Formula & Case & Method & Remark & Co-O separation at the saddle point for the dissociating bond [Å] & Magnitude of the imaginary vibrational wavenumber at the saddle point, slab kept rigid [1/cm] & Q$_{ads}$^TS (Bader, net) [e] & ZPE correction to E$_{a}$,fwd [eV] \\
\hline
reaction CoO(iPr-amd)* → Co(iPr-amd)* + O* on Co(0001) & iPr-amd: N,N'-diisopropylacetamidinate & rev-vdW-DF2 & the barrier may be far too high, as the path may not begin at the reactant's lowest pose & 2.54 & 90 & -0.83 & -0.03 \\